Simulation summary

r2SCAN gives Sr3Pd2Ga9 [Immm, No. 71] an interband imaginary permittivity ε″ at 0.5 eV of 61, an interband imaginary permittivity ε″ at 0.75 eV of 51, an interband imaginary permittivity ε″ at 1 eV of 44, an interband imaginary permittivity ε″ at 1.25 eV of 36, an interband imaginary permittivity ε″ at 1.5 eV of 33 and an interband imaginary permittivity ε″ at 2 eV of 21.
r2SCAN gives PdPt2B [Imma, No. 74] an intraband plasma frequency of 4.95 eV, a square root of the mean-square Fermi velocity of 4.74 ×10⁵ m/s, a figure of merit ρ0λ of 10.3 ×10⁻¹⁶ Ω m², a minimum plasma frequency of 4.32 eV, a ħω_p (max) of 5.35 eV and a ρλ along the most favorable axis of 9.18 ×10⁻¹⁶ Ω m².
r2SCAN predicts that Sc6ZnP2S3 [C2/m, No. 12] has an optical reflectivity R at 450 nm of 31 %, an optical reflectivity R at 550 nm of 34 %, an optical reflectivity R at 633 nm of 43 % and an optical reflectivity R at 650 nm of 44 %.
r2SCAN gives VIr5Al4 [P4/mmm, No. 123] an electronic density of states N(EF) with SO coupling of 0.21 per eV per atom and an E_coh (SOC) of 6.01 eV per atom.
r2SCAN+rVV10 predicts that sodium tellurate dihydrate [C2/c, No. 15] has an in-plane me* of 0.55 m_0, an n-type DOS effective mass of 0.53 m_0, an effective density of states for electrons at T = 300 K of 9.8e+18 per cm³, a CB1–CB2 separation of 1.39 eV, an effective mass of holes of 28 m_0 and an effective mass of holes within the layers of 32 m_0.
r2SCAN gives PrSiAs3 [Pna21, No. 33] a barycentre of the filled part of the As 4p band referenced to the Fermi energy of -2.81 eV.
r2SCAN+rVV10 predicts that Sr4P2BrCl [P2/m] has a bulk modulus divided by modulus of rigidity of 1.57, a longitudinal elastic wave velocity (vl) of 4.25 km/s, a transverse acoustic velocity of 2.50 km/s, an average speed of sound of 2.77 km/s, a Debye temperature θD of 264 K and a minimum lattice thermal conductivity κ_min of 0.53 W/m-K.
r2SCAN+rVV10 predicts that Tl3NdDy2Te6 [C2/m] has a band center ε_5s − E_VBM of occupied Te states of -11.23 eV, a Te 5p orbital occupancy per atom of 4.5 and a band center ε_5p − E_VBM of occupied Te states of -2.71 eV.